At the HSE06 on r2SCAN geometries level, an O atom (neighbours Zn at 1.93 Å (which has 4 O), Zn at 1.96 Å (4 O), Zn at 2.00 Å (4 O), In at 2.29 Å (5 O); 2.48 Å from the defect) at an O vacancy (charge +2; the missing O was bonded to 1 In, 1 Ga and 2 Zn; nearest metals Zn at 2.1 Å, Zn at 2.1 Å, In at 2.4 Å, Ga at 2.6 Å and In at 3.0 Å) in amorphous In-Ga-Zn-O (In:Ga:Zn = 2:1:3) (remark: such values missed their lab check; a learned potential made the glass) shows a NQCC C_Q for ¹⁷O of -1.36 MHz and an EFG asymmetry parameter η of 0.81.

According to PBEsol on r2SCAN+rVV10 geometries, a free-standing (001) film of 6 cation layers cut from tetragonal (P42/nmc) HfO2 (indexed on a 3.6 × 3.6 × 5.2 Å cell, with 1 NH3 taken up on each face per 25 Å² cell) (remark: not checked against measurements) has a relative energy of the parent bulk polymorph, referenced to bulk monoclinic P21/c of 134.8 meV per cation.

At the PBEsol on r2SCAN geometries level, shear displacement of 1/3[-12-10] across the (10-10) slip plane in hexagonal Ti (No. 194) (3% out-of-plane compression, with work against the resulting constant stress counted in the energy) (remark: not checked against measurements) shows a γus (normal relaxation only) of 355 mJ/m².

At the ωB97M-V//PBE0-D3(BJ) level, the gas-phase reaction TeH(vinyl) → TeH2 + C2H2 (remark: not checked against measurements; spin-contaminated) shows a ΔH^‡(298 K), single step of 251.0 kJ mol⁻¹, a one-step activation free energy at 298 K and 1 bar of 239 kJ mol⁻¹, a one-step activation free energy at 500 K and 1 bar of 233 kJ mol⁻¹ and a one-step activation free energy at 700 K and 1 bar of 228 kJ mol⁻¹.

According to HSE06, a substitutional nitrogen impurity (N_O) in low-density (5.53 g cm⁻³) amorphous InGaZnO4 (on O site, pre-defect bond distances 1.90 Å to Ga and 2.25/2.25/2.32 Å to In) (remark: a learned potential made the glass; not checked against measurements, and a related check on crystals missed; a single hole may be bound too weakly; one site in one model) has a correlation energy U of -0.23 eV.

According to r2SCAN + Landauer transport, the Σ3 (110)/(114)[1-10] asymmetric tilt grain boundary in rock-salt TiN (remark: this method missed its lab check on pure metals' clean boundaries; may not be converged) has a resistance-area product of 1.46 fΩ m², a mean electron reflection probability for incidence from the (110) grain of 65.1 %, a mean electron reflection probability for incidence from the (114) grain of 63.4 % and an area-normalized Landauer conductance of 0.4394 ×10¹⁵ S/m².

According to r2SCAN+rVV10, HCl-adsorbed GaN(10-10) (surface density 3.0 HCl nm⁻², no preadsorbed species) (in-plane supercell area: 0.99 nm2) (remark: from a provisional projection) has a ⟨ICOHP⟩ of Cl–Ga bonds, added Cl bound to 1 Ga of -6.92 eV and a mean ICOBI per Cl–Ga bond, added Cl with 1 Ga neighbors of 0.86.

According to HSE06-D3//r2SCAN+rVV10, CH2F2 adsorbed on Si(111)-(1×1)-H with monolayer H termination of the top Si atoms (molecular adsorbate, areal density 0.87 nm⁻²) (remark: not checked against measurements) has an adsorption energy (negative if bound) of -0.14 eV.

At the ωB97M-V/SMD//B3LYP-D4 level, the third transition state in the aqueous cleavage of the Si-N bond of Si(NH2)3-NHSi(CH3)3 (a cluster model of SiCN) by water (helped by H3PO4) (3 further explicit waters, etchant at 1 mol/L, associative path; at this point: H transfer) shows a Si-N WBO (bond to leaving group) of 0.83, a partial charge on the central Si from IAO population analysis of 1.75 e and an IAO charge q(N) of the leaving atom of -1.16 e.

According to B2GP-PLYP-D3(BJ)//ωB97X-D3(BJ), the gas-phase dissociative electron attachment e⁻ + TiCp(OH) → Ti(OH)⁻ + Cp (remark: not checked against measurements) has a reaction threshold energy from thermochemistry at 0 K of 3.93 eV.

According to ωB97M-V without VV10//ωB97X-D3(BJ), gaseous CaBr2 (name: calcium dibromide) has a dipole moment μ of 0.00 D.

At the B2GP-PLYP-D3(BJ)//ωB97X-D3(BJ) level, the dissociation of SbHBr into SbH and Br in the gas phase (remark: not checked against measurements) shows a BDE(0 K) of 2.61 eV.